Calculated properties

| formula | system | method | result |
|---|---|---|---|
| gaseous CoH2 | name: cobalt dihydride | ωB97X-D3(BJ) | Co–H distance (center to ligand) 1.605 Å; H–Co–H angle 180 deg |
| gaseous CoH(CO)4 | - | PBE0-D3(BJ) | distance from the central Co to the ligand H atom 1.468 Å; distance from the central Co to the ligand C atom 1.773 Å; intrinsic atomic orbital partial charge on the central cobalt 0.62 e; QTAIM atomic charge q(Co) at the central atom 0.55 e |
| gaseous CoH(CO)2⁺ | doublet, cation of: dicarbonylhydridocobalt | ωB97X-D3(BJ) | d(Co–H) 1.439 Å; Co–C distance (center to ligand) 1.893 Å; C–Co–C angle 166 deg; angle C-Co-H 83 deg |